Simulation summary

formula, space group, case, theory, elastic strain energy [meV atom⁻¹], mean in-plane stress σ∥ (positive = tensile) [GPa]
cubic O₆SnSr₂Ti, "Fm3̄m, No. 225", "(110) plane strained biaxially by +1%, remaining dimensions unchanged", rigid-ion Morse (force field), 3.003, 3.686
monoclinic Al₂InNi, "P2/m, No. 10", (001)-plane biaxial strain: +2.4%, PET-OMAD-S (machine-learned potential), 6.371, 2.501